Computed values

SiO2(101) (α-cristobalite, 4.9 single silanols/nm²), band of the O-H stretch of weakly hydrogen-bonded OH bonded to Si (the lower in wavenumber of 2 such; one mode per cell) at the reacting site before the step O-H* + Hf(OEt)4 → O-Hf(OEt)3* + EtOH, 1.6 nm² cell | r2SCAN+rVV10 | mean length of the stretching bonds 0.968 Å | Cartesian force constant between the bond's two atoms (along the bond) 47.1 eV/Å² | hydrogen-bond length from H to O 2.30 Å